Simulation summary

HfNbNO3 (space group P21) | DFT (PBEsol) | theoretical electronic band gap: 2.55 eV